At the hybrid DFT (HSE06) level, ordered AuTe0.5S0.5 in Cmc2_1, orthorhombic shows an average DOS within approximately ±0.2 eV of the Fermi level of 0.191 states/eV per atom.
According to DFT (r2SCAN), Co2IrW in Cmcm, orthorhombic (ε_biax = -0.8% in the (010) plane) has an average DOS within approximately ±0.2 eV of the Fermi level of 0.484 states/eV per atom, a near-EF spin polarization of 9.07 % and a max. atomic spin moment ms of 0.889 Bohr magnetons.
At the optB88-vdW level, PdSi2Zr2 in Immm, orthorhombic (at p = 4.5 GPa) shows an average DOS within approximately ±0.2 eV of the Fermi level of 0.659 states/eV per atom.
At the rev-vdW-DF2 level, S6SnTaZr in Cm, monoclinic shows an average DOS within approximately ±0.2 eV of the Fermi level of 0.255 states/eV per atom.